Calculated properties

Hf-Hg compound Hf2Hg in I4/mmm, crystal structure from r2SCAN
functional: HSE06 + Boltzmann transport with a constant mean free path
remark: the same calculation in r2SCAN missed its lab check; the lattice has imaginary phonons at 295 K in one or more functionals; the mean Hall coefficient's sign depends on the scattering that is assumed
normal Hall coefficient at 295 K (low field along a, negative for n-type conduction): 0.251 ×10⁻¹⁰ m³/C
normal Hall coefficient at 295 K in a weak magnetic field parallel to c (negative for n-type conduction): 0.544 ×10⁻¹⁰ m³/C
ordinary RH at 295 K (low-field limit, directional average, negative if electron-like): 0.349 ×10⁻¹⁰ m³/C

calcium silver germanide CaAg2Ge2 in I4/mmm, crystal structure from r2SCAN
functional: r2SCAN + spin-orbit coupling + Boltzmann transport with a constant mean free path
remark: the same calculation in r2SCAN missed its lab check; the mean Hall coefficient's sign depends on the scattering that is assumed
normal Hall coefficient at 295 K (low field along a, negative for n-type conduction): 0.341 ×10⁻¹⁰ m³/C
normal Hall coefficient at 295 K in a weak magnetic field parallel to c (negative for n-type conduction): -0.077 ×10⁻¹⁰ m³/C
ordinary RH at 295 K (low-field limit, directional average, negative if electron-like): 0.202 ×10⁻¹⁰ m³/C